Calculated properties

Formula	Space group	Functional	Result
Ca2ZnP	Amm2	r2SCAN	ρλ product along the least favorable axis 294 ×10⁻¹⁶ Ω m²
Cu$_{3}$Ag$_{3}$Zn$_{2}$	Amm2, no. 38	r2SCAN	copper 3d density of states at the Fermi energy per eV per copper atom 0.079; silver 4d density of states at the Fermi energy per eV per silver atom 0.037; zinc 3d density of states at the Fermi energy per eV per zinc atom 0.005
NaAu$_{3}$TiSe$_{4}$	P$\bar{4}$3m, no. 215	r2SCAN+rVV10	calculated smallest direct band-gap energy E$_{g}$,dir 0.81 eV; calculated E$_{g}$ (with SOC) 0.32 eV
monoclinic cobalt monogermanide	C2/m, no. 12	r2SCAN	bulk modulus 169 GPa
LaMn$_{2}$Si$_{2}$	I4/mmm, no. 139	r2SCAN	electron occupation of the 5d subshell per lanthanum atom 2.3; lanthanum 5d band centre (filled states only, Fermi level at zero) -2.95 eV; electron occupation of the 4f subshell per lanthanum atom 0.2; lanthanum 4f band centre (filled states only, Fermi level at zero) -1.96 eV; electron occupation of the 3d subshell per manganese atom 5.6; manganese 3d band centre (filled states only, Fermi level at zero) -3.25 eV
Mn$_{3}$Ni	P4/mmm, no. 123	r2SCAN	reflectance at 450 nm 43 %; reflectance at 550 nm 42 %; reflectance at 633 nm 41 %; reflectance at 650 nm 42 %
RbLa$_{2}$CoO$_{5}$	P4/mbm, no. 127	r2SCAN+U shifted to the HSE06 gap	refractive index extrapolated to infinite wavelength 2.12; electronic dielectric constant 4.50; real part of the complex refractive index at 589 nm 2.21; static electronic birefringence 0.090; double refraction for 589 nm light 0.135; Abbe value 15
CaSnP	P4/nmm, no. 129	r2SCAN+rVV10	absorption cross section per particle volume (C$_{abs}$/V) for a small sphere immersed in water, 400 to 700 nm 19 μm²/μm³; absorption cross section per particle volume (C$_{abs}$/V) for a small sphere immersed in water, 700 to 1350 nm 11 μm²/μm³
Hg$_{3}$MnS$_{4}$	Pmn2$_{1}$, no. 31	r2SCAN+rVV10	formation energy relative to the convex hull 40 meV/atom; atomisation energy per atom 2.67 eV atom⁻¹; density 6.66 g/cm³; formation enthalpy with spin-orbit coupling -0.425 eV atom⁻¹
FrLaS$_{2}$	P6$_{3}$/mmc, no. 194	HSE06	calculated smallest direct band-gap energy E$_{g}$,dir 3.55 eV; calculated E$_{g}$ (with SOC) 3.24 eV; calculated direct band gap with SOC 3.44 eV
Zr$_{2}$SiSb$_{3}$	P$\bar{4}$m2, no. 115	r2SCAN	electron occupation of the 5p subshell per antimony atom 3.4; antimony 5p band centre (filled states only, Fermi level at zero) -3.13 eV
Ba$_{2}$RhSn$_{6}$	P$\bar{3}$m1, no. 164	r2SCAN	ΔH$_{f}$ -0.54 eV atom⁻¹
ordered K$_{0.25}$Na$_{0.75}$Cl	Cmmm, no. 65	r2SCAN+rVV10	average net Bader charge per K atom 0.83 e; average net Bader charge per Na atom 0.88 e; average net Bader charge per Cl atom -0.87 e
MgPdPtIn	F-43m	r2SCAN	absorption cross section per particle volume (C$_{abs}$/V) for a small sphere immersed in water, 400 to 700 nm 33 μm²/μm³; absorption cross section per particle volume (C$_{abs}$/V) for a small sphere immersed in water, 700 to 1350 nm 2.4 μm²/μm³
NdMnSbO	P4/nmm	r2SCAN	magnitude of the Mn spin magnetic moment with spin-orbit coupling, excluding 4f moments 4.04 μ_B
La$_{2}$Zn$_{3}$Ge	Pmm2, no. 25	r2SCAN	ρλ product along the least favorable axis 28.3 ×10⁻¹⁶ Ω m²; degree of transport spin polarisation 5 %